According to DFT-LDA, a wurtzite aluminum monophosphide(10-10) slab (film thickness 6.7 Å) has a CBM depth below vacuum of 4.1 eV. At the PBE+D3 level, the (0001) surface of ilmenite-type ZnSnO3 (space group R-3) (9.5 Å film) shows a CBM depth below vacuum of 5.0 eV. At the GGA-PBE level, a (001)-oriented film of Sc2AlN3 (approx. thickness 13 Å, Y instead of the outermost Sc) shows a CBM depth below vacuum of 1.7 eV. When TiO2 (rutile, P42/mnm) is measured, the electron affinity is 4 eV. At the GGA-PBEsol level, a baddeleyite-type titanium(IV) oxide(010) slab (film thickness 4.9 Å) shows a CBM depth below vacuum of 3.8 eV. According to PBE+D3(BJ), a two-dimensional (2D) nanosheet of monoclinic ordered InSe0.5S0.5 (space group Cm) (N = 2 layers) (remark: doubtful) has a CBM depth below vacuum of 4.5 eV. According to GGA-PBE, a two-dimensional (2D) nanosheet of rhombohedral PbBrI (space group R3m) (1-layer slab) (remark: doubtful) has a CBM depth below vacuum of 3.8 eV. At the GGA-PBE level, the (11-20) surface of Si3CGe2 (space group P3m1) (3.6 Å film) shows a CBM depth below vacuum of 4.3 eV. According to GGA-PBEsol, a two-dimensional (2D) nanosheet of indium(II) sulfide has a CBM depth below vacuum of 3.7 eV. According to DFT-LDA, a trigonal Al5GaN6(10-10) slab (space group P31m) (film thickness 9.4 Å) has a CBM depth below vacuum of 3.2 eV. According to PBEsol+D3, a trigonal Ga3Al3As2PSb3(10-10) slab (space group P31m) (film thickness 12.5 Å) has a CBM depth below vacuum of 4.1 eV. According to PBE0@PBE, a rhombohedral ordered Ba0.5Ca0.5F2(11-20) slab (space group R-3m) (film thickness 10.3 Å) has a CBM depth below vacuum of 0.4 eV. At the GGA-PBEsol level, a trigonal ordered Sc0.5Al0.5N(11-20) slab (space group P3m1) (film thickness 6.7 Å) shows a CBM depth below vacuum of 2.2 eV.